Simulation summary

PBEsol + dilute-defect thermodynamics predicts that Si_i in MoSi2 in I4/mmm (interstitial void site, not a split interstitial, lowest-energy configuration found) (remark: not checked against measurements; may not be converged with the cell's size) has an effective defect formation energy E_f,eff from the local Arrhenius slope of concentration at 300 °C, stoichiometric compound of 5.16 eV, an apparent activation energy of defect formation at 300 °C for a 0.2 at.% Mo excess of 6.82 eV and an apparent activation energy of defect formation at 300 °C for a 0.2 at.% Si excess of 3.97 eV.